Formula & System & Functional & Remark & ΔE$_{ZPE}$‡ (forward, H) [eV] & ZPE(TS) − ZPE(initial state), D isotope [eV] & Zero-point energy correction to the reverse barrier for hydrogen [eV] & ΔE$_{ZPE}$,rev (D) [eV] & ZPE correction to ΔE$_{rxn}$ with ordinary hydrogen (protium) [eV] & ZPE(final state) − ZPE(initial state), D isotope [eV] \\
\hline
regular O atom near the a-Al$_{2}$O$_{3}$/a-InGaZnO$_{4}$ interface & 3.1 Å into the amorphous Al2O3 from interface 2, total charge +1, reaction: O-H → H on another O, sought towards the channel's middle & r2SCAN meta-GGA & one path at one site in one model; may include a change elsewhere in the stack; an end point may not be fully relaxed; the products have a lower arrangement; only H's modes are counted; not checked against measurements & -0.147 & -0.104 & -0.139 & -0.099 & -0.007 & -0.005 \\